Calculated properties

a Pt<sub>8</sub>PdAl<sub>2</sub>(100) slab (space group C2/m, monoclinic) (13.3 Å thin film) was studied in HISS (remark: doubtful: it includes the strain energy of another functional's geometry), where its surface energy σ equals 2.1 J m-2.